Simulation summary

Mg2ZrIn5 in C222, no. 21 by MACE-MPA-0 (machine-learned potential) => E_f -0.1 eV per atom
Li3Ga in Fm-3m, no. 225 by HSE12s (remark: without LO-TO splitting) => top zone-centre optical mode 381 cm-1
Pt5Ag in Cmmm, no. 65 by HSE06 => lowest q = 0 optical phonon frequency ν_opt (minus sign if imaginary) 95.58 cm-1
NaHgSbS4 in I-4 by PBEsol (remark: without LO-TO splitting) => top zone-centre optical mode 366 cm-1
Sn2Ge2Te7Se in P1 by HSE06 (remark: doubtful: it includes the strain energy of another functional's geometry) => SnGeSe4–SnGeTe4 mixing energy (P-42c endmembers as reference) 8.536 meV/atom
KNa2TlBrCl3 in Pm by PBEsol => longitudinal wave speed cL in a polycrystal 3.142 km s⁻¹, aggregate shear-wave velocity VS 1.701 km s⁻¹, Debye temperature derived from elastic moduli 187.5 K
Ti2Ru6B in Fm-3m, no. 225 by HSE06 => compression modulus 283 GPa
Sr2TiGeO6 in Fm-3m, no. 225 by MACE-MPA-0 (machine-learned potential) => cell volume per atom 12 Å³ per atom
MgTiAuLi in F-43m by LDA => average electron effective mass 0.99 mₑ
Hf5Au in P4/mmm, no. 123 by MACE-MPA-0 (machine-learned potential) => compression modulus 121 GPa
Zr2MoC2N in P-3m1, no. 164 by PBEsol => basal-plane resistivity scaling figure of merit (ρ0λ) 13.04 10⁻¹⁶ Ω m², ρ0λ along c 16.73 10⁻¹⁶ Ω m², ν_VRH 0.238, longitudinal wave speed cL in a polycrystal 8.232 km s⁻¹, aggregate shear-wave velocity VS 4.827 km s⁻¹, Debye temperature derived from elastic moduli 706.3 K
Te in P3_121, no. 152 by r2SCAN => compression modulus 16 GPa; vs observed: bulk modulus 23.3 GPa (298 K)